Calculated properties

IrCuAl₂ in P4/mmm | r2SCAN | θ_D from elastic constants 427.9 K
BePd2 in I4/mmm | PBEsol | θ_D from elastic constants 398.8 K
Li6BiSb in P4/mmm, 1 + 1 superlattice | PBEsol | θ_D from elastic constants 302.8 K
Sr₂Si in Pnma | PBEsol | θ_D from elastic constants 238.1 K
GeSi₃ in P4̄m2 | PBEsol | θ_D from elastic constants 522.1 K
gamma-TiAl in P4/mmm, at 4 gigapascals | PBEsol | θ_D from elastic constants 573.0 K
alpha-Zr in P63/mmc | PBEsol | θ_D from elastic constants 257.0 K; vs measured: Debye temperature 290 K (calorimetric, limit T to 0 K)
In₃AlP₄ in P4̄m2 | PBEsol | θ_D from elastic constants 328.9 K
PbNb₂O₆ in P3̄1m | PBEsol | θ_D from elastic constants 358.3 K
NbRu₂Ir in P4/mmm | PBEsol | θ_D from elastic constants 469.5 K
Ge₃Si in P4̄m2, -3% (001) biaxial strain | PBEsol | θ_D from elastic constants 388.8 K
TaWTiRu in F4̄3m | PBEsol | θ_D from elastic constants 332.1 K
Zr₂CP in P3̄m1 | r2SCAN | θ_D from elastic constants 469.4 K
BeZnS₂ in P3m1 | PBEsol | θ_D from elastic constants 465.8 K
In2PSb in R3m | PBEsol | θ_D from elastic constants 226.7 K
AlBN₂ in Pm | rev-vdW-DF2 | θ_D from elastic constants 814.3 K